Crystal & System & Theory & Log10 of the forward rate constant in s⁻¹ (200 °C) & Log10 of the forward rate constant in s⁻¹ (300 °C) & Log10 of the forward rate constant in s⁻¹ (400 °C) & Log10 of the backward rate constant in s⁻¹ (300 °C, per site at unit coverages) & Log10 of the reaction probability per collision from the gas (300 °C) \\
\hline
reaction cod* → cyclo[CCH2CH2CHCHCH2CH2CH]* + H* on Rh(100) & cod: 1,5-cyclooctadiene & harmonic transition-state theory on RPBE//rev-vdW-DF2 & 8.2 & 9.0 & 9.5 & 6.3 & -6.2 \\